hexagonal Hf (hafnium metal) (P6₃/mmc, hexagonal), substitutional Ir impurity (Ir_Hf)
functional: r²SCAN
atomic magnetic moment of iridium: 0 μB
Ω_rel: -8.1 Å^3
minimum Ir-Hf distance: 2.64 angstrom